{"formula": "fluorine-terminated m-HfO2(001) with a bridging F density of 7.6 nm⁻²", "case": "O atom (bonded to C, and to Hf of the surface; accepting an H bond from O) of intact adsorbed hexafluoroacetylacetone (enol), 0.95 nm⁻² coverage", "xc": "r2SCAN ΔSCF on r2SCAN+rVV10 geometries", "remark": "its lab check passed, but had no case like this; one of several forms of this termination; the surface is metastable, as it has a lower form; at best metastable, as a reacted form is lower", "O 1s core-level binding energy (CLBE, from the surface's pre-adsorption vacuum level, aligned to one measured peak) [eV]": 537.31, "oxygen 1s core-electron binding energy shift (ΔCEBE) from the same level in the substrate [eV]": 0.87, "initial-state contribution to the O 1s core-level shift relative to the substrate peak [eV]": 0.00, "O 1s core-level shift from the substrate line (final-state part only) [eV]": 0.87}
{"formula": "α-cristobalite SiO2 (101) with silanol number αOH = 4.9 nm⁻² (single silanols)", "case": "surface O atom (bonded to H and Si, and to Mn of the adsorbate; level with the adsorbate-free surface's top heavy atom) beside the adsorbed product of the step O-Mn(EtCp)* + HCOOH → O-Mn(O2CH)* + EtCpH (earlier: Mn(EtCp)2 binds at O-H and loses EtCp as EtCpH), 0.61 nm⁻² coverage", "xc": "HSE06 ΔSCF on r2SCAN+rVV10 geometries", "remark": "its lab check passed, but had no case like this; the product may have lower forms", "O 1s core-level binding energy (CLBE, from the surface's pre-adsorption vacuum level, aligned to one measured peak) [eV]": 539.20, "oxygen 1s core-electron binding energy shift (ΔCEBE) from the same level in the substrate [eV]": 1.25}
{"formula": "hydroxylated w-ZnO(0001) with a bridging OH coverage of 5.6 nm⁻²", "case": "surface O atom (bonded to 2 Zn, and to In of the adsorbate; 0.2 Å above the adsorbate-free surface's top heavy atom) beside the adsorbed product of the step O-InEt2* + H2O → O-InEt(OH)* + C2H6 (earlier: InEt3 binds at O-H and loses Et as C2H6), 0.92 nm⁻² coverage", "xc": "HSE06 ΔSCF on r2SCAN+rVV10 geometries", "remark": "its lab check passed, but had no case like this; the slab has an unscreened polarization field; the slab's own field lowers the top's lines by roughly 0.2 eV against the substrate's; the product may have lower forms", "O 1s core-level binding energy (CLBE, from the surface's pre-adsorption vacuum level, aligned to one measured peak) [eV]": 532.32, "oxygen 1s core-electron binding energy shift (ΔCEBE) from the same level in the substrate [eV]": -0.80}
{"formula": "bare amorphous Al2O3", "case": "surface O atom (bonded to 2 Al, and to Si of the adsorbate; 0.1 Å above the adsorbate-free surface's top heavy atom) beside reacted SiH2Cl2 (split into ClH2Si (on O) and Cl (on Al)), coverage 0.90 per nm²", "xc": "r2SCAN ΔSCF on r2SCAN+rVV10 geometries", "remark": "its lab check passed, but had no case like this; one small patch, and a learned potential made the glass; other products may be lower", "O 1s core-level binding energy (CLBE, from the surface's pre-adsorption vacuum level, aligned to one measured peak) [eV]": 538.17, "oxygen 1s core-electron binding energy shift (ΔCEBE) from the same level in the substrate [eV]": 1.30, "initial-state contribution to the O 1s core-level shift relative to the substrate peak [eV]": 1.13, "O 1s core-level shift from the substrate line (final-state part only) [eV]": 0.17}